{"compound": "slab model of the orthorhombic Pca21 Hf₀.₅Zr₀.₅O₂ (111) surface (free-standing, 6 cation layers)", "system": "polar axis c, Hf and Zr in alternate planes, with 1 × (OH⁻ added on the positive face and H⁺ added on the negative face), doped with 2 Gd for Hf and 1 O vacancy per 45 Å² cell, dopants in the outermost cation layer at the polarization's negative face", "method": "LDA on r2SCAN+rVV10 geometries", "remark": "the same calculation in r2SCAN+rVV10 missed its lab check; includes a lasting rearrangement of the host; the doped film is only metastable with the dopants in the middle", "segregation energy from the film's middle (negative if favorable) [eV per Gd]": -0.716}
{"compound": "6-cation-layer CeO₂(111) slab (fluorite, Fm-3m) in vacuum", "system": "1×2 cell, bare, doped with 2 Gd for Ce and 1 O vacancy per 102 Å² cell, dopants in the second cation layer", "method": "r2SCAN on r2SCAN+rVV10 geometries", "remark": "the same calculation in r2SCAN+rVV10 missed its lab check", "segregation energy from the film's middle (negative if favorable) [eV per Gd]": -0.146}
{"compound": "slab model of the orthorhombic Pca21 ZrO₂ (001) surface (free-standing, 6 cation layers)", "system": "polar axis c, 1×2 cell, with 2 × (OH⁻ added on the positive face and H⁺ added on the negative face), doped with 2 Gd for Zr and 1 O vacancy per 53 Å² cell, dopants in the outermost cation layer at the polarization's negative face", "method": "LDA on r2SCAN+rVV10 geometries", "remark": "the same calculation in r2SCAN+rVV10 missed its lab check; includes a lasting rearrangement of the host; the doped film is only metastable with the dopants in the middle; includes a rearrangement of a face with the dopants in the middle", "segregation energy from the film's middle (negative if favorable) [eV per Gd]": -0.302}